Simulation summary

Compound, Symmetry, Case, Theory, Remark, Result
AsB₃O₆, "C2, No. 5", +3% uniaxial strain along [001], PBEsol, -, average electron effective mass 1.46 m0
AlPtCu2, P2/m, -, EAM (force field), doubtful: it relaxed to a cell whose proportions differ from the given one's by over 8%, average volume per atom 13.1 Å3/atom
ScGaCu₂O₄, "P-3m1, No. 164", -, PBEsol, -, average electron effective mass 0.46 m0
Zr₂PbBaO₆, "Amm2, No. 38", "+4.5% biaxial strain in the (001) plane, other dimensions held", PBEsol, -, strain energy E_s 58.45 meV atom⁻¹; ⟨σ_∥⟩ (tension positive) 13.12 GPa
InAlO3, R3m, -, PBEsol, -, average electron effective mass 0.26 m0
Hf3Zr3N4O6, Cm, +2% uniaxial strain along [010], PET-MAD-S 1.6 (machine-learned potential), -, strain energy E_s 3.432 meV atom⁻¹; uniaxial stress (tension positive) 3.921 GPa
ScGaO3, C2/m, -1% uniaxial strain along [100], PBE, doubtful, hole effective mass (harmonic mean over directions) 1.357 m0
ZnZr₂, "I4/mmm, No. 139", -, PBE, -, orientationally averaged ρλ figure of merit 10.35 10⁻¹⁶ Ω m²; resistivity–mean free path product in the basal plane 9.333 10⁻¹⁶ Ω m²; Poisson's ratio (Voigt–Reuss–Hill average) 0.340; v_L (polycrystal) 4.652 km/s; S-wave velocity of the polycrystalline material 2.289 km/s; Debye temperature (elastic) 279.5 K
Sr2HfTiO6, P4/mmm, +1% biaxial strain in the (001) plane, PET-OMAD-S (machine-learned potential), -, strain energy E_s 2.926 meV atom⁻¹; ⟨σ_∥⟩ (tension positive) 3.610 GPa
MoWS₂Te₂, "P3m1, No. 156", "+1.5% biaxial strain in the (0001) plane, other dimensions held", PBE+D3(BJ), -, average distance from each atom to its closest neighbor 2.530 Å; minimum first-shell distance around Mo 2.433 Å; distance from molybdenum to the furthest atom in its first coordination sphere 2.714 Å
SnZrBa₂O₆, "P4/mmm, No. 123", -, rigid-ion Morse (force field), -, bulk modulus B 167 GPa
AlBN₂, "Amm2, No. 38", at 2 GPa, LDA, -, average volume per atom 9.6 Å3/atom